DFT results

Compound & System & Functional & Remark & Result \\
\hline
Si(100) 2×1 with both atoms of every dimer bearing one H & etch step (*Si)2(*SiH)SiH + Cl2(g) → (*Si)2SiHCl + *SiHCl (Cl2 breaking the Si-Si dimer bond), A = 1.18 nm² per surface cell & transition-state theory on r2SCAN+rVV10 & this method missed its lab check on barriers; a lower path may exist & lg(r/s⁻¹) per free surface site at 25 °C, starting from the gas at a pressure of 1 Torr 0.7; lg(r/s⁻¹) per free surface site at 250 °C, starting from the gas at a pressure of 1 Torr 1.7; lg(r/s⁻¹) per free surface site at 600 °C, starting from the gas at a pressure of 1 Torr 2.3; log10 k_ads→TS (s⁻¹) at 25 °C, adsorbed state as reactant 7.1; log10 k_ads→TS (s⁻¹) at 250 °C, adsorbed state as reactant 9.3 \\
otherwise Cl-terminated Si(001)-(2×1) & reaction C2H2(g) → C2H2* (addition to dangling bonds; one C atom bonds to each site) at the two atoms of one dimer (bare Ge and bare Ge), lateral cell area of 2.36 nm² & transition-state theory on rev-vdW-DF2//r2SCAN+rVV10 & r2SCAN+rVV10 missed its lab check on barriers & log rate (base 10, s⁻¹ per free site) with the gas at 1 Torr as the initial state, at 800 °C 4.5; log rate (base 10, s⁻¹ per free site) with the gas at 1 Torr as the initial state, at 1000 °C 4.3; log10 k_ads→TS (k in s⁻¹) at 400 °C 10.7; log10 k_ads→TS (k in s⁻¹) at 600 °C 11.0; log10 k_ads→TS (k in s⁻¹) at 800 °C 11.3; log10 k_ads→TS (k in s⁻¹) at 1000 °C 11.4 \\
non-crystalline SiO2 bearing 4.1 fluorine atoms per nm² & etch step (*O)2SiF2 + CF2(g) → (*O)SiF2-CF2-*O (CF2 inserting into the Si-O back bond), initial bond lengths of one Si at the site: Si–F 1.56, 1.58 Å and Si–O 1.60, 1.61 Å, 1.61 Å bond cleaved, 1.45 nm² cell & transition-state theory on RPBE//r2SCAN+rVV10 & r2SCAN+rVV10 missed its lab check on barriers; one patch of a glass that a learned potential made; one site of one small amorphous model; the surface is metastable, as it has a lower form & log10 of the rate of passage through the TS in s⁻¹ per free site from the gas-phase reactant at 1 Torr and 25 °C -14.5; log10 of the rate of passage through the TS in s⁻¹ per free site from the gas-phase reactant at 1 Torr and 250 °C -7.9; log10 of the rate of passage through the TS in s⁻¹ per free site from the gas-phase reactant at 1 Torr and 600 °C -4.3 \\
otherwise H-terminated Ge(001)-(2×1) & reaction SiH3CH3(g) → SiH3* + CH3* (dissociative adsorption) at the two atoms of one dimer (bare Ge and bare Ge), lateral cell area of 2.56 nm² & transition-state theory on r2SCAN+rVV10 & this method missed its lab check on barriers & log rate (base 10, s⁻¹ per free site) with the gas at 1 Torr as the initial state, at 300 °C -7.8; log rate (base 10, s⁻¹ per free site) with the gas at 1 Torr as the initial state, at 400 °C -6.4; log rate (base 10, s⁻¹ per free site) with the gas at 1 Torr as the initial state, at 500 °C -5.3; log10 k_ads→TS (k in s⁻¹) at 300 °C -1.1; log10 k_ads→TS (k in s⁻¹) at 400 °C 0.8; log10 k_ads→TS (k in s⁻¹) at 500 °C 2.3 \\
MgF2(110) & ligand transfer F* + SiCl2(CH3)2 → Cl* + SiFCl(CH3)2, which hands Cl to a top Mg atom (originally bonded to 5 F), 1.58 nm² cell & transition-state theory on RPBE//r2SCAN+rVV10 & r2SCAN+rVV10 missed its lab check on barriers & lg(r/s⁻¹) per free surface site at 150 °C, starting from the gas at a pressure of 1 Torr -11.3; lg(r/s⁻¹) per free surface site at 250 °C, starting from the gas at a pressure of 1 Torr -9.1; lg(r/s⁻¹) per free surface site at 350 °C, starting from the gas at a pressure of 1 Torr -7.6 \\
InN(0001) with co-adsorbed H on surrounding sites & reaction NH3(g) + CH3* → NH2* + CH4(g) (exchange with a surface group; the molecule's H atom bonds to the surface group's C atom, and the rest of the molecule stays on the surface) at a surface In atom, 75% H coverage of the top-layer atoms, H bonded to a neighbouring In, lateral cell area 1.30 nm² & transition-state theory on RPBE//r2SCAN+rVV10 & not checked against measurements & log rate (base 10, s⁻¹ per free site) with the gas at 1 Torr as the initial state, at 400 °C -1.8; log rate (base 10, s⁻¹ per free site) with the gas at 1 Torr as the initial state, at 550 °C -1.1; log rate (base 10, s⁻¹ per free site) with the gas at 1 Torr as the initial state, at 700 °C -0.6; log10 k_ads→TS (k in s⁻¹) at 400 °C 2.8; log10 k_ads→TS (k in s⁻¹) at 550 °C 4.6; log10 k_ads→TS (k in s⁻¹) at 700 °C 5.8 \\
β-phase Si3N4 (0001) surface functionalized with NH2 at 6.0 groups/nm² and NH at 6.0 groups/nm² & etch step (*N)2(*NH)Si(OH) + HCOOH(g) → (*N)(*NH)Si(OCHO)(OH) + *NH (HCOOH breaking the Si-N back bond (to *N)), 1.50 nm² slab model & transition-state theory on HSE06-D3(BJ)//r2SCAN+rVV10 with a CCSD(T) cluster correction & r2SCAN+rVV10 missed its lab check on barriers; a higher saddle may lie on the way & log10 of the rate of passage through the TS in s⁻¹ per free site from the gas-phase reactant at 1 Torr and 25 °C -21.9; log10 of the rate of passage through the TS in s⁻¹ per free site from the gas-phase reactant at 1 Torr and 250 °C -12.2; log10 of the rate of passage through the TS in s⁻¹ per free site from the gas-phase reactant at 1 Torr and 600 °C -6.8; log10 of the elementary-step rate constant in s⁻¹ from the adsorbed state at T = 25 °C -21.3; log10 of the elementary-step rate constant in s⁻¹ from the adsorbed state at T = 250 °C -6.9; log10 of the elementary-step rate constant in s⁻¹ from the adsorbed state at T = 600 °C 0.8 \\
GaN(000-1) with adsorbed H & reaction GaCH3(g) + H* → GaH(CH3)* (insertion in a surface bond) at a surface N atom, 0.75 ML H coverage, 1.05 nm² surface cell & transition-state theory on r2SCAN+rVV10 & not checked against measurements & log rate (base 10, s⁻¹ per free site) with the gas at 1 Torr as the initial state, at 700 °C 3.7; log rate (base 10, s⁻¹ per free site) with the gas at 1 Torr as the initial state, at 900 °C 3.5; log rate (base 10, s⁻¹ per free site) with the gas at 1 Torr as the initial state, at 1100 °C 3.4; log10 k_ads→TS (k in s⁻¹) at 700 °C 8.0; log10 k_ads→TS (k in s⁻¹) at 900 °C 8.9; log10 k_ads→TS (k in s⁻¹) at 1100 °C 9.5 \\
bare (111)B face of GaAs reconstructed with 2×2 periodicity & reaction In(CH3)3(g) → In(CH3)2* + CH3* (dissociative adsorption) at two atoms of one trimer (bare As and bare As), lateral cell area of 1.66 nm² & transition-state theory on RPBE//r2SCAN+rVV10 & r2SCAN+rVV10 missed its lab check on barriers & log rate (base 10, s⁻¹ per free site) with the gas at 1 Torr as the initial state, at 400 °C -12.9; log rate (base 10, s⁻¹ per free site) with the gas at 1 Torr as the initial state, at 550 °C -10.4; log rate (base 10, s⁻¹ per free site) with the gas at 1 Torr as the initial state, at 700 °C -8.7 \\
TiO2 (rutile, P4₂/mnm, clean (110) surface) & ligand transfer O* + SO2Cl2 → O-SO2Cl* + Cl*, which hands Cl to a top Ti atom (originally bonded to 5 O), A = 1.15 nm² per surface cell & transition-state theory on HSE06-D3(BJ)//r2SCAN+rVV10 & not checked against measurements; a higher saddle may lie on the way; sensitive to the slab's thickness; the barrier may be largely the molecule's release from another site & lg(r/s⁻¹) per free surface site at 150 °C, starting from the gas at a pressure of 1 Torr -9.7; lg(r/s⁻¹) per free surface site at 250 °C, starting from the gas at a pressure of 1 Torr -7.7; lg(r/s⁻¹) per free surface site at 350 °C, starting from the gas at a pressure of 1 Torr -6.3; log10 k_ads→TS (s⁻¹) at 150 °C, adsorbed state as reactant -9.7; log10 k_ads→TS (s⁻¹) at 250 °C, adsorbed state as reactant -5.4; log10 k_ads→TS (s⁻¹) at 350 °C, adsorbed state as reactant -2.4 \\
hydroxylated monoclinic-phase HfO2 (-111), OH site density 2.3 per nm² terminal plus 2.3 per nm² bridging & reaction O-MoO2Cl* + H2O → O-MoO2(OH)* + HCl (co-reactant's ligand exchange; following O-H* + MoO2Cl2 → O-MoO2Cl* + HCl; the grafted Mo is bonded to two O of the surface), lateral cell area of 1.31 nm² & transition-state theory on r2SCAN+rVV10 & this method missed its lab check on barriers; a higher saddle may lie on the way; the barrier may be largely the molecule's release from another site & log rate (base 10, s⁻¹ per free site) with the gas at 1 Torr as the initial state, at 400 °C 0.1; log10 k_ads→TS (k in s⁻¹) at 100 °C -9.4; log10 k_ads→TS (k in s⁻¹) at 200 °C -4.6; log10 k_ads→TS (k in s⁻¹) at 300 °C -1.5; log10 k_ads→TS (k in s⁻¹) at 400 °C 0.7 \\